Calculated properties

At the r²SCAN+U level, MgFe2O4 (space group Imma) shows a K/G of 2.21, a longitudinal sound velocity vL of 8.08 km s⁻¹, a speed of sound (transverse waves) of 4.30 km s⁻¹, a mean acoustic wave velocity of 4.80 km s⁻¹, a θD of 653 K and a κL,min of 1.9 W/(m·K).